First-principles data

| Formula | Space group | Case | Theory | Result |
|---|---|---|---|---|
| magnesium cadmium zinc oxide Mg₂CdZn₃O₆ | P3m1 | -1.6% isotropic strain within the (101̄0) plane | r2SCAN | E_strain 5.274 meV atom⁻¹; mean in-plane stress (negative in compression) -5.346 GPa |
| Sn3InO | Pm-3m | +2% biaxial strain in the (001) plane | SevenNet-l3i5 (machine-learned potential) | E_strain 1.591 meV atom⁻¹; mean in-plane stress (negative in compression) 0.535 GPa |
| ottemannite Sn2S3 | Pnma | -0.5% biaxial strain in the (001) plane | rVV10 | E_strain 0.236 meV atom⁻¹; mean in-plane stress (negative in compression) -0.312 GPa |
| Si₂CN₄ | Aea2 | (001)-plane biaxial strain: +1%, cell clamped out of plane | SevenNet-0+D3(BJ) (machine-learned potential) | E_strain 3.248 meV atom⁻¹; mean in-plane stress (negative in compression) 3.947 GPa |
| cesium rubidium magnesium bromide CsRb₂MgBr₅ | Immm | -1.5% isotropic strain within the (100) plane | r2SCAN | E_strain 2.040 meV atom⁻¹; mean in-plane stress (negative in compression) -0.608 GPa |
| MgCN2 | P63/mmc | -1.2% uniaxial strain along [1-100] | PBEsol | E_strain 0.709 meV atom⁻¹; σ_uniaxial (tensile > 0) -1.572 GPa |
| PbTi2SnO6 | Amm2 | +3.6% biaxial strain in the (001) plane | PBEsol | E_strain 12.71 meV atom⁻¹; mean in-plane stress (negative in compression) 4.818 GPa |
| In₄Al₂AsSb₅ | P3m1 | +2% isotropic strain within the (0001) plane | PET-OMat-S (machine-learned potential) | E_strain 7.298 meV atom⁻¹; mean in-plane stress (negative in compression) 1.693 GPa |
| Ca2Ti2SnSiO10 | C2 | +2.25% biaxial strain in the (010) plane, other dimensions held | rigid-ion Morse (force field) | E_strain 8.747 meV atom⁻¹; mean in-plane stress (negative in compression) 4.637 GPa |
| TiS2 | P63mc | +1.6% biaxial strain in the (0001) plane | rVV10 | E_strain 4.719 meV atom⁻¹; mean in-plane stress (negative in compression) 2.385 GPa |
| calcium zinc arsenide CaZn₂As₂ | P3̄m1 | -1% isotropic strain within the (0001) plane | PET-OMAD-S (machine-learned potential) | E_strain 1.824 meV atom⁻¹; mean in-plane stress (negative in compression) -1.450 GPa |
| A15 Fe | - | +1.2% isotropic strain within the (001) plane | MEAM (force field) | E_strain 3.653 meV atom⁻¹; mean in-plane stress (negative in compression) 3.981 GPa |